DFT results

Formula; Symmetry; Case; Method; Remark; Result; experiment
AgGaCl3Br; P1; -1% uniaxial strain along [100]; HISS; -; calculated smallest direct gap 5.471 eV; -
AsCa4OSb; I4mm, no. 107; +1.6% biaxial strain in the (100) plane, other dimensions held; evGW@r2SCAN; doubtful: differences from other cells or methods may come from unequal k-meshes, smearings or other settings; calculated smallest direct gap 2.939 eV; -
Na2SbTe4Y; P2/m, no. 10; -; GW (G₀W₀@r2SCAN); -; calculated smallest direct gap 1.884 eV; -
S5SeSnZr2; P3m1, no. 156; -; HSE06+D3(BJ); -; calculated smallest direct gap 1.826 eV; -
S3SeTe2Zr3; Cm, no. 8; -1.5% biaxial strain in the (001) plane; r²SCAN; -; calculated smallest direct gap 0.518 eV; -
Li2TaNbO6; Amm2; -; revPBE0+SOC; -; calculated smallest direct gap 5.898 eV; -
Br2Se2Zr; C2/m, no. 12; -3.6% biaxial strain in the (001) plane; DD-RSH-CAM+SOC; -; calculated smallest direct gap 2.535 eV; -
Cs2F6RbRh; R-3, no. 148; -; DD-r2SCANH; -; calculated smallest direct gap 8.077 eV; -
anatase-type O2Sn; -; -; HSE; -; "calculated smallest direct gap 3.939 eV; energy relative to the Cc structure -313.8 meV/atom"; O2Sn (P42/mnm): band gap 3.5 eV (n-type electrode)
In2MgSe6Zn2; P1, no. 1; +2% biaxial strain in the (100) plane; HSE; -; "calculated smallest direct gap 1.911 eV; energy relative to the unstrained cell 4.462 meV/atom; mean in-plane stress, positive in tension 1.305 GPa"; -
Cd5PbSe6; C2/m, no. 12; on the lattice of PbSn5Se6; HSE03; doubtful: a control may not isolate what it is meant to, or may not be quite as described; calculated smallest direct gap 1.672 eV; -
BiOSe; I4/mmm, no. 139; +2% uniaxial strain along [001]; SCAN+rVV10; -; calculated smallest direct gap 0.705 eV; -